Computed values

r²SCAN gives the hafnium palladium bismuth antimonide Hf3Pd4Bi2Sb2 [I-42m] (at 600 K) a wavenumber below which modes carry 50% of the heat in a polycrystal with 100 nm grains of 42 1/cm and a wavenumber below which modes carry 90% of the heat in a polycrystal with 100 nm grains of 105 1/cm.
r²SCAN + spin-orbit coupling gives holes in lithium barium arsenide LiBaAs [P-6m2] (remark: The undoped crystal's own electrons and holes change the coefficient by 10 μV/K or more up to 10¹⁸ per cm³ at 900 K, and the second set's often at heavier doping and lower temperature too. Those values hang on the gap, and on giving electrons and holes the same relaxation time. r2SCAN usually makes a gap too narrow. HSE06 gives these bands a gap of 1.20 eV) a (PF/τ)_max (300 K) of 6.5 ×10¹⁰ W/(m K² s), a (PF/τ)_max (600 K) of 20 ×10¹⁰ W/(m K² s) and a (PF/τ)_max (900 K) of 39 ×10¹⁰ W/(m K² s).
HSE06 + spin-orbit coupling gives electrons in Ca4Sb2Te [I-42d] a thermoelectric power (TEP) at 900 K with doping of 1e+18 per cubic centimetre of -792 μV/K, a thermoelectric power (TEP) at 900 K with doping of 1e+19 per cubic centimetre of -594 μV/K, a thermoelectric power (TEP) at 900 K with doping of 1e+20 per cubic centimetre of -396 μV/K and a thermoelectric power (TEP) at 900 K with doping of 1e+21 per cubic centimetre of -202 μV/K.
r²SCAN + spin-orbit coupling predicts that electrons in scandium osmium carbide Sc3OsC4 [C2/m] (remark: The undoped crystal's own electrons and holes change the coefficient by 10 μV/K or more up to 10²¹ per cm³ at 300 K, up to 10²¹ at 600 K and up to 10²¹ at 900 K, and the second set's often at heavier doping and lower temperature too. Those values, of which some even have their sign reversed, hang on the overlap, and on giving electrons and holes the same relaxation time. r2SCAN can close a real gap. HSE06 gives these bands no gap) has a thermoelectric power (TEP) at 900 K with doping of 1e+18 per cubic centimetre of 24 μV/K, a thermoelectric power (TEP) at 900 K with doping of 1e+19 per cubic centimetre of 24 μV/K, a thermoelectric power (TEP) at 900 K with doping of 1e+20 per cubic centimetre of 24 μV/K and a thermoelectric power (TEP) at 900 K with doping of 1e+21 per cubic centimetre of 23 μV/K.
r²SCAN + spin-orbit coupling gives AgGaSeS [I2_12_12_1] (remark: The undoped crystal's own electrons and holes change the coefficient by 10 μV/K or more up to 10¹⁸ per cm³ at 900 K, and the second set's often at heavier doping and lower temperature too. Those values hang on the gap, and on giving electrons and holes the same relaxation time. r2SCAN usually makes a gap too narrow. HSE06 gives these bands a gap of 1.83 eV) an a-axis Seebeck coefficient αa (undoped, T = 900 K) of -552 μV/K, a Seebeck coefficient Sb of the undoped material at 900 K of -548 μV/K and a Seebeck coefficient along c at zero doping and T = 900 K of -582 μV/K.
HSE06 + spin-orbit coupling gives electrons in Ga2SiS [I-42d] a thermoelectric power (TEP) at 600 K with doping of 1e+18 per cubic centimetre of -640 μV/K, a thermoelectric power (TEP) at 600 K with doping of 1e+19 per cubic centimetre of -443 μV/K, a thermoelectric power (TEP) at 600 K with doping of 1e+20 per cubic centimetre of -251 μV/K and a thermoelectric power (TEP) at 600 K with doping of 1e+21 per cubic centimetre of -102 μV/K.
r²SCAN predicts that Bi3(Se2O5)(SeO3)3F [P2_1] has a most intense Raman peak of 837 1/cm, a percentage of the total Raman spectral area in the strongest line of 5, a scattering efficiency of the strongest Raman line of 82 ×10⁻⁹ per cm per sr, a total Raman scattering efficiency S of 1600 ×10⁻⁹ per cm per sr and an average ion-clamped dielectric constant of 3.89.
r²SCAN+rVV10 predicts that SnPO3F [P2_1/c] has a calculated Eg^dir of 3.68 eV and a calculated band gap including spin-orbit coupling of 3.66 eV.
r²SCAN+U gives CaNiGe2O6 [C2/c] (at 300 K) a cubic-to-harmonic force ratio in percent at classical thermal displacements of 15, a four-phonon share of heat-carrying phonon scattering in per cent of 7 and a Wigner coherence term as a percentage of total κL of 9.
r²SCAN predicts that layered double perovskite La2CuSnO6 (remark: without LO-TO splitting) has a highest Γ-point phonon frequency of 700 1/cm.
r²SCAN gives SrCaYRuO6 [Pc] (at 600 K) a wavenumber below which modes carry 50% of the heat in a polycrystal with 100 nm grains of 63 1/cm and a wavenumber below which modes carry 90% of the heat in a polycrystal with 100 nm grains of 210 1/cm.
HSE gives the indium aluminum nitride InAl2N3 [Cc] a high-frequency dielectric constant ε∞ of 4.93, an index of refraction (n) of 2.22, a birefringence Δn of 0.024, a normal-incidence reflectivity from ε∞ of 0.144 and an optical polarizability of 9.67 Å³ per formula unit.